Simulation summary

According to ωB97M-V//PBE0-D3(BJ), the gas-phase reaction W(NEtMe)6 → WH(NEtMe)5 + MeN=CHMe (remark: not checked against measurements) has a heat of reaction at 298 K (ΔH, negative if exothermic) of 108.2 kJ/mol, a Gibbs free energy of reaction at 298 K and 1 bar of 41 kJ/mol, a Gibbs free energy of reaction at 500 K and 1 bar of -3 kJ/mol and a Gibbs free energy of reaction at 700 K and 1 bar of -47 kJ/mol.